DFT results

compound & space group & case & theory & work function Φ [eV] \\
\hline
Nb$_4$CrSi$_3$ & I4/mcm & (101) slab, 8.8 Å film & HSE06 hybrid DFT & 4.1 \\